First-principles data

Crystal & Theory & Remark & log10 of the forward rate constant in s⁻¹ at 200 °C & log10 of the forward rate constant in s⁻¹ at 300 °C & log10 of the forward rate constant in s⁻¹ at 400 °C & log10 of the reverse reaction rate per site in s⁻¹ at unit coverages and 300 °C \\
\hline
CH$_{2}$NH$_{2}$* dissociation to CHNH$_{2}$* + H* at the (0001) surface of ruthenium & harmonic transition-state theory on optB88-vdW//rev-vdW-DF2 & the same calculation in rev-vdW-DF2 missed its lab check on barriers & 10.3 & 10.7 & 11.1 & 8.1 \\
decomposition of adsorbed CCHCHCH(O)CC to adsorbed CCHCHCHO and adsorbed C2 on the Mo(321) surface & harmonic transition-state theory on rev-vdW-DF2 & this method missed its lab check on barriers; the barrier may be too low, as DFT didn't follow the whole path & 8.4 & 9.3 & 9.9 & 3.5 \\